Simulation summary

formula, symmetry, case, theory, remark, result
CaNiRuGe2, I-4m2, -, rVV10, -, density of states within about 0.4 eV of the Fermi energy 0.446 states/eV per atom
Sc5Se4S, Immm, -, DFT (PBEsol), -, density of states within about 0.4 eV of the Fermi energy 0.596 states/eV per atom
YbPdTl, P31m, "point defect Hf_Yb, 1 of 9 replaced", r²SCAN+SOC, "doubtful: the average over energy may be far from the value at the Fermi level itself, and can even change the other way", density of states within about 0.4 eV of the Fermi energy 2.979 states/eV per atom
Au2Ag2SnBi, I4mm, "neutral point defect Au_Bi, supercell of 30 atoms", r²SCAN+SOC, -, density of states within about 0.4 eV of the Fermi energy 0.340 states/eV per atom
Pu3Si2, P4/mbm, "point defect Al_Si, 1 of 12 replaced", DFT (PBEsol), -, density of states within about 0.4 eV of the Fermi energy 3.018 states/eV per atom; near-EF spin polarization 75.30 %; total spin moment per cell 98.69 Bohr magnetons; largest atomic spin magnetic moment 4.928 Bohr magnetons
Sc4As3S, Cmmm, "neutral point defect S_As (site 1 of 2), supercell of 32 atoms", r²SCAN+SOC, -, density of states within about 0.4 eV of the Fermi energy 0.294 states/eV per atom
IrAl3, P63/mmc, "Pd substituting for Ir, 25% Pd", HSE06 hybrid DFT, -, density of states within about 0.4 eV of the Fermi energy 0.196 states/eV per atom
NbPd2Al, P4/mmm, "point defect Hg_Al, 1 of 8 replaced", DFT (PBEsol), "doubtful: the average over energy may be far from the value at the Fermi level itself, and can even change the other way", density of states within about 0.4 eV of the Fermi energy 0.609 states/eV per atom
Sc5Co2Au, Fmmm, "point defect Cu_Au, 1 of 4 replaced", DFT (PBEsol), -, density of states within about 0.4 eV of the Fermi energy 1.020 states/eV per atom
WMoC2, Imm2, "Si substituting for C (next to 4 Mo and 2 W), 1 in 16", r2SCAN meta-GGA, -, density of states within about 0.4 eV of the Fermi energy 0.208 states/eV per atom
Ca5Cu2In, Fmmm, "point defect Zn_In, 1 of 4 replaced", DFT (PBEsol), -, density of states within about 0.4 eV of the Fermi energy 0.692 states/eV per atom
CaZn2Al2, Cmme, "point defect Tl_Al (5-fold site), 1 of 12 replaced", r²SCAN+SOC, -, density of states within about 0.4 eV of the Fermi energy 0.319 states/eV per atom
ScPtPdZn, I-4m2, "neutral point defect v_Pt, supercell of 32 atoms", OFR2, -, density of states within about 0.4 eV of the Fermi energy 0.429 states/eV per atom
Nb2Mo16C9, C2, middle pair, r²SCAN+rVV10, -, density of states within about 0.4 eV of the Fermi energy 0.569 states/eV per atom; defect–defect interaction energy (negative if attractive) -0.026 eV
L10 VIr, -, -, SG4, -, density of states within about 0.4 eV of the Fermi energy 1.061 states/eV per atom
TiCoAl, I4mm, "neutral point defect v_Co, supercell of 27 atoms", BLYP, -, density of states within about 0.4 eV of the Fermi energy 0.959 states/eV per atom
Hf5ZrN6, Cm, "neutral C interstitial, 36-atom cell", r2SCAN meta-GGA, -, density of states within about 0.4 eV of the Fermi energy 0.231 states/eV per atom
TaPd, P4/nmm, -, r²SCAN+SOC, -, density of states within about 0.4 eV of the Fermi energy 0.561 states/eV per atom
SrMg2Sn4, P-1, -, HSEsol, -, density of states within about 0.4 eV of the Fermi energy 0.310 states/eV per atom
CaNi3Al2, P6/mmm, -, r2SCAN meta-GGA, -, density of states within about 0.4 eV of the Fermi energy 0.418 states/eV per atom
ScZrNi2, Fm-3m, "neutral point defect Zr_Ni, supercell of 32 atoms", HSE06 hybrid DFT, -, density of states within about 0.4 eV of the Fermi energy 0.643 states/eV per atom
TaRuCuPt3, R3m, -, HSE03, -, density of states within about 0.4 eV of the Fermi energy 0.668 states/eV per atom
WPdNi4, F-43m, "neutral point defect v_W, supercell of 24 atoms", DFT (PBEsol), -, density of states within about 0.4 eV of the Fermi energy 1.080 states/eV per atom
Sr3Ta2TiO9, P-3m1, -, r2SCAN meta-GGA, -, density of states within about 0.4 eV of the Fermi energy 0.232 states/eV per atom
BaPd2AsBi, Fmmm, -, MS-PBEl, -, density of states within about 0.4 eV of the Fermi energy 0.435 states/eV per atom
Ca4PtBiO, I4mm, -, BEEF-vdW, -, density of states within about 0.4 eV of the Fermi energy 0.331 states/eV per atom
anticotunnite magnesium silicide, -, "point defect Ge_Si, 1 of 16 replaced", r²SCAN+SOC, -, density of states within about 0.4 eV of the Fermi energy 0.168 states/eV per atom
W3VS4Se4, P3m1, "neutral point defect Va_S (site 1 of 4), supercell of 36 atoms", r2SCAN meta-GGA, -, density of states within about 0.4 eV of the Fermi energy 0.113 states/eV per atom; near-EF spin polarization -39.67 %; total spin moment per cell 2.846 Bohr magnetons; largest atomic spin magnetic moment 0.962 Bohr magnetons
BaIrPtGa2, P4/nmm, -, HSEsol, -, density of states within about 0.4 eV of the Fermi energy 0.370 states/eV per atom
Ge3SiC4, Pm, "point defect Sn_Si, 1 of 4 replaced", HSE06 hybrid DFT, -, density of states within about 0.4 eV of the Fermi energy 0.186 states/eV per atom
Sn3Ge2S2Se8, P-3m1, "point defect Bi_S, 1 of 6 replaced", TASK, -, density of states within about 0.4 eV of the Fermi energy 0.305 states/eV per atom
CaPt7Sb2P2, I4/mmm, -, SCAN+rVV10, -, density of states within about 0.4 eV of the Fermi energy 0.348 states/eV per atom